[LDA] MgVF5 (space group C2/c) (remark: doubtful: it includes the strain energy of another functional's geometry): formation energy from the elements = -3.3 eV per atom